- Zr2RuPt5 in #55: r2SCAN real permittivity ε′ at 633 nm 16, absorptive part ε2 of the complex permittivity for 633 nm light 26
- Ag2Zn3 in #71: r2SCAN real permittivity ε′ at 633 nm -22, absorptive part ε2 of the complex permittivity for 633 nm light 13